Calculated properties

| compound | system | functional | remark | bond dissociation energy at 0 K [eV] |
|---|---|---|---|---|
| gas-phase dissociation ScH(NHMe)2 → ScH(NHMe) + NHMe | - | ωB97M-V//ωB97X-D3(BJ) | not checked against measurements | 4.07 |
| the gas-phase dissociation AsH(OH) → AsH + OH | - | r2SCAN-D4//ωB97X-D3(BJ) | not checked against measurements | 3.23 |
| the gas-phase dissociation Hf(OMe)3(SMe) → Hf(OMe)3 + SMe | - | PBE0-D3(BJ)//ωB97X-D3(BJ) | not checked against measurements | 3.78 |
| gas-phase dissociation 4-NCC6H4NH2 → C7H5N2 (SMILES N#Cc1ccc([NH])cc1) + H | parent molecule: 4-aminobenzonitrile | r2SCAN-D4//ωB97X-D3(BJ) | not checked against measurements | 3.81 |
| the gas-phase dissociation SnMe(NH2) → SnMe + NH2 | - | PBE0-D3(BJ)//ωB97X-D3(BJ) | not checked against measurements | 3.15 |
| gas-phase bond fission of InCl2(NH3) yielding InCl(NH3) + Cl | - | r2SCAN-D4//ωB97X-D3(BJ) | not checked against measurements | 2.49 |
| gas-phase dissociation BH2(NMe2) → BH2 + NMe2 | - | CCSD(T)//ωB97X-D3(BJ) | not checked against measurements | 5.68 |
| gas-phase bond fission of TeOCl yielding TeCl + O | - | CCSD(T)//ωB97X-D3(BJ) | not checked against measurements | 3.63 |
| gas-phase bond fission of RuOI yielding RuO + I | - | r2SCAN-D4//ωB97X-D3(BJ) | not checked against measurements; a ground state's spin is unsure | 2.62 |
| gas-phase dissociation EtCOOH → C2H5 + HOCO | parent molecule: propionic acid | ωB97M-V//ωB97X-D3(BJ) | not checked against measurements | 4.04 |
| gas-phase dissociation GaMe2(SiMe3) → GaMe2 + SiMe3 | - | B2GP-PLYP-D3(BJ)//ωB97X-D3(BJ) | not checked against measurements | 2.95 |
| gas-phase dissociation ZnMeBr → ZnBr + CH3 | - | CCSD(T)//ωB97X-D3(BJ) | not checked against measurements | 3.24 |
| gas-phase dissociation WCpH2 → WH2 + Cp | - | PBE0-D3(BJ)//ωB97X-D3(BJ) | not checked against measurements; a ground state's spin is unsure | 4.17 |
| the gas-phase dissociation Hdmap → CH3CH(CH2)OH + NMe2 | parent molecule: 1-dimethylamino-2-propanol | r2SCAN-D4//ωB97X-D3(BJ) | not checked against measurements | 3.03 |
| gas-phase dissociation AlH2(SiMe3) → AlH(SiMe3) + H | - | ωB97M-V//ωB97X-D3(BJ) | not checked against measurements | 3.52 |
| cleavage of the Rh(SiH3)(CO)2–CO bond in gas-phase Rh(SiH3)(CO)3 | - | B2GP-PLYP-D3(BJ)//ωB97X-D3(BJ) | not checked against measurements | 1.37 |
| gas-phase dissociation TeH(NHMe) → Te(NHMe) + H | - | r2SCAN-D4//ωB97X-D3(BJ) | not checked against measurements | 2.46 |
| gas-phase dissociation SiMe2(NMe2)2 → SiMe2(NMe2) + NMe2 | - | CCSD(T)//ωB97X-D3(BJ) | not checked against measurements | 4.16 |
| gas-phase bond fission of SiFClBrI yielding SiFClBr + I | - | ωB97M-V//ωB97X-D3(BJ) | not checked against measurements | 3.13 |
| the gas-phase dissociation Hf(NMe2)2(OiPr) → Hf(NMe2)(OiPr) + NMe2 | - | r2SCAN-D4//ωB97X-D3(BJ) | not checked against measurements | 3.96 |
| gas-phase bond fission of ReCl5 yielding ReCl4 + Cl | - | ωB97M-V//ωB97X-D3(BJ) | not checked against measurements | 2.54 |
| gas-phase dissociation RuCpH(CO)2 → RuCpH(CO) + CO | - | B2GP-PLYP-D3(BJ)//ωB97X-D3(BJ) | not checked against measurements | 2.68 |
| gas-phase bond fission of CF2BrCF2Br yielding CF2BrCF2 + Br | parent molecule: 1,2-dibromotetrafluoroethane | r2SCAN-D4//ωB97X-D3(BJ) | not checked against measurements | 2.74 |
| the gas-phase dissociation TaMe2 → TaMe + CH3 | - | CCSD(T)//ωB97X-D3(BJ) | not checked against measurements; spin-contaminated | 2.96 |